Simulation summary

Task: estimate the r²SCAN+rVV10 result for the reaction [C5H7O2]* + Ru(cymene)(chd) → [C5H7O2]Ru(cymene)* + chd (Ru(cymene)(chd) = (1,3-cyclohexadiene)(p-cymene)ruthenium) at a full inhibitor layer of acetylacetone (enol) (bound by Hacac → C5H7O2* + ½ H2; 2.5 per nm²) on pristine Ru(0001) (1.57 nm² supercell) (remark: not checked against measurements; from a constrained structure, not a true saddle; the products lie above the transition state).
Answer: transition-state energy referenced to the reactants at infinite separation 1.62 eV

Task: estimate the r²SCAN+rVV10 result for the reaction [C4H10O2Si]H* + MoCl5 → [C4H10O2Si]MoCl4* + HCl at a full inhibitor layer of butyltrihydroxysilane (bound by Si(nBu)(OH)3 + H* → SiC4H11O2* + H2O; 2.8 per nm²), less one molecule per cell, on amorphous SiO2 with 4.1×10¹⁴ OH/cm² (1.45 nm² supercell) (remark: not checked against measurements; an unconfirmed saddle; one patch of a glass that a learned potential made; the slab has a lower form).
Answer: transition-state energy referenced to the reactants at infinite separation -0.24 eV and activation energy from the adsorbed state 1.16 eV

Task: estimate the rev-vdW-DF2//r²SCAN+rVV10 result for the reaction [C2H3O2]* + Ru(acac)3 → acac* + [C2H3O2]Ru(acac)2 (Ru(acac)3 = tris(acetylacetonato)ruthenium) at a full inhibitor layer of acetic acid (bound by AcOH + NH2* → C2H3O2* + NH3; 4.3 per nm²), less one molecule per cell, on a-Si3N4 with 4.3 NH2/nm² and 4.3 NH/nm² (1.16 nm² supercell) (remark: not checked against measurements; its edge-sharing tetrahedra may be unusually reactive; one patch of a glass that a learned potential made; the slab has a lower form).
Answer: transition-state energy referenced to the reactants at infinite separation 2.51 eV, activation energy from the adsorbed state 3.57 eV, ΔE_rxn (separated reactants → adsorbed products) 0.76 eV and energy of the separated products relative to the separated reactants 0.84 eV

Task: estimate the rev-vdW-DF2//r²SCAN+rVV10 result for the reaction O-H* + MoCl5 → O-MoCl4* + HCl at a full inhibitor layer of benzotriazole (bound by benzotriazole + OH* → C6H4N3* + H2O; 3.6 per nm²), less one molecule per cell, on amorphous Al2O3 with 7.2×10¹⁴ OH/cm² (1.11 nm² supercell) (remark: not checked against measurements; from a constrained structure, not a true saddle; one patch of a glass that a learned potential made; the slab has a lower form; the true top may be higher).
Answer: transition-state energy referenced to the reactants at infinite separation -0.24 eV, activation energy from the adsorbed state 1.10 eV and transition-state energy difference between the inhibited and uninhibited surfaces (inhibited − uninhibited, each at its best site) 0.77 eV

Task: estimate the optB88-vdW//r²SCAN+rVV10 result for the reaction Hf(NMe2)4 → HfC8H24N4(H)* (in which the surface's O-H bond parts, with what it took from the surface in brackets; Hf(NMe2)4 = tetrakis(dimethylamido)hafnium) at a full inhibitor layer of aniline (bound by aniline + OH* → C6H6N* + H2O; 4.2 per nm²) on amorphous HfO2 with 6.7×10¹⁴ OH/cm² (1.19 nm² supercell) (remark: not checked against measurements; one patch of a glass that a learned potential made).
Answer: transition-state energy referenced to the reactants at infinite separation 0.53 eV, activation energy from the adsorbed state 1.50 eV and transition-state energy difference between the inhibited and uninhibited surfaces (inhibited − uninhibited, each at its best site) 2.80 eV

Task: estimate the rev-vdW-DF2//r²SCAN+rVV10 result for the reaction APTES → Si(OEt)2(C3H8N)* + OEt* (APTES = (3-aminopropyl)triethoxysilane) on bare W(110) (1.13 nm² cell) (remark: r2SCAN+rVV10 missed its lab check on barriers).
Answer: transition-state energy referenced to the reactants at infinite separation -2.60 eV and max ΔE‡ from a minimum on the path 0.17 eV

Task: estimate the r²SCAN+rVV10 result for the reaction HfCp(NMe2)3 → Hf(C5H5)(NMe2)2* + NMe2* (HfCp(NMe2)3 = (cyclopentadienyl)tris(dimethylamido)hafnium) at a full inhibitor layer of HCOOH (bound by HCOOH → CHO2* + ½ H2; 6.7 per nm²) on pristine Cu(111) (1.48 nm² supercell) (remark: not checked against measurements; a lower path may exist; a surface atom is drawn up, over an unknown barrier; from a constrained structure, not a true saddle; the inhibitors move aside, over an unknown barrier).
Answer: transition-state energy referenced to the reactants at infinite separation 1.38 eV, activation energy from the adsorbed state 2.33 eV and transition-state energy difference between the inhibited and uninhibited surfaces (inhibited − uninhibited, each at its best site) 2.15 eV

Task: estimate the rev-vdW-DF2 on r²SCAN+rVV10 geometries result for the reaction B-N + NH3 → B-NH2 + H-N of one molecule with one B-N bond in amorphous SiBCN with 8 at.% H (Si28B24N54C8H10 model) (at one representative 1.44 Å bond, attacked B coordinated to 2 N and 1 C, leaving N coordinated to 2 B and 1 Si at 98° and 129° to that bond) (remark: barely checked against measurements; the glass is a bond-switching model; this glass's gap and easiest reactions may be those of defects; probably about 0.2 eV too low, to judge by coupled cluster on molecules; the attacked bond doesn't fully break).
Answer: E(TS) − E(free molecule) − E(empty glass) 0.94 eV and ΔE‡ relative to the molecule's lowest minimum beside the bond 1.18 eV

Q: What does optB88-vdW//r²SCAN+rVV10 give for the reaction [C4H9S]* + MoOCl4 → Cl* + [C4H9S]MoOCl3* at a full inhibitor layer of butanethiol (bound by BuSH → C4H9S* + ½ H2; 5.6 per nm²), less one molecule per cell, on clean TiN (100) facet (1.78 nm² supercell) (remark: not checked against measurements; the reference layer relaxed to a lower form; the top may be a constrained point on the way into the layer)?
A: The transition-state energy referenced to the reactants at infinite separation is -0.79 eV.